Computed values

When a Ga atom (bonded to 4 O; 2.77 Å from the defect) at an O vacancy (charge +2; the missing O was bonded to 1 In and 2 Ga; nearest metals In at 2.1 Å, Ga at 2.6 Å, Ga at 2.7 Å, Ga at 2.8 Å and Zn at 3.0 Å) in amorphous InGaZnO4 is calculated with HSE06 on r2SCAN geometries (remark: such values missed their lab check; a learned potential made the glass; includes a lasting rearrangement of the glass), the ⁷¹Ga QCC (C_Q) is 27.8 MHz.

When a surface W atom (bonded to 10 W, and to C and W of the adsorbate; 0.2 Å above the adsorbate-free surface's top heavy atom; one of 3 alike) beside reacted W(CO)6 (split into C5O5W (on W) and CO (on W)) on bare W(110) (coverage 0.88 per nm²) is calculated with r2SCAN ΔSCF on r2SCAN+rVV10 geometries (remark: its lab check passed, but had no case like this; other products may be lower), the E_B(W 4f7/2) (E_F = 0, calibrated to one experimental line) is 31.33 eV, the E_B(W 4f7/2) − E_B(substrate W 4f7/2) is -0.06 eV, the initial-state contribution to the W 4f7/2 core-level shift relative to the substrate peak is -0.03 eV and the final-state relaxation term in BE(W 4f7/2) − BE(substrate W 4f7/2) is -0.03 eV.

When slip by 1/6[112̄] on the (111) plane in cubic InP [F4̄3m, #216] (in the glide set) is calculated with PBEsol on r2SCAN geometries (remark: not checked against measurements), the γ_us (normal relaxation only) is 1105 mJ/m² and the generalized stacking fault energy (GSFE) at the end of the slip path, relaxed only normal to the fault plane is 23.1 mJ/m².

When Sb_6/α-cristobalite SiO₂(101) with 4.9 single Si–OH groups per nm² (lowest form found, unreacted with the surface) is calculated with rev-vdW-DF2 (remark: the same calculation in r2SCAN+rVV10 missed its lab check), the average adatom–adatom binding energy per atom of the cluster, isolated-adatom reference (positive = attractive) is 2.28 eV, the energy to remove one atom from the cluster as an isolated adatom is 2.72 eV, the energy released per atom on forming the adsorbed cluster from free gas-phase atoms (positive if exothermic) is 2.47 eV, the energy cost of dividing into two surface-bound clusters with 4 and 2 atoms is 1.03 eV and the energy cost of dividing into two surface-bound clusters with 3 and 3 atoms is 2.57 eV.

We ran rev-vdW-DF2 on the dissociation of adsorbed SiHOCH(CH₃)₂ into adsorbed SiOCH(CH₃)₂ and adsorbed H on the Si-terminated (021) surface of C49-TiSi₂ (indexed with a < c < b) and found that its r(Si···H) of the scissile bond in the transition structure is 2.17 angstrom, its magnitude of the TS imaginary frequency with the slab atoms held fixed is 629 cm-1, its q_Bader(ads) at the TS is -0.38 e and its zero-point vibrational energy correction to the forward reaction barrier is -0.08 eV.

When the aqueous conversion of [Al(H2P2O7)(H2O)5]⁺ (octahedral, singlet, ligand bound by 1 phosphoryl O, protonated at phosphoryl O ×2) to [Al(H2P2O7)(H2O)4]⁺ (octahedral, singlet, ligand bound by 2 phosphoryl O, protonated at phosphoryl O ×2) (balanced by liquid water; ligand, in any protonation state: pyrophosphate) is calculated with ωB97M-V/SMD//B3LYP-D4 with no outer waters (remark: not checked against measurements), the standard-state Gibbs free energy change (25 °C) is -20.9 kJ/mol.

We ran RPBE on rescaled r2SCAN geometries on a self-supporting film (orientation (0001), thickness 0.21 nm) of hexagonal Ru [P6₃/mmc, #194] (1 atomic layer) and found that its largest local magnetic moment on any atom is 1.73 Bohr magnetons and its Σμ_i over all atoms in the 1-atom cell is 1.73 Bohr magnetons.

We ran r2SCAN+rVV10//rev-vdW-DF2 on CHNC* on Co/Si-terminated CoSi(100) (remark: the same calculation in rev-vdW-DF2 missed its lab check; the slab's lower magnetic state isn't used) and found that its formation energy relative to CH₄(g), NH₃(g) and H₂(g) is 4.06 eV.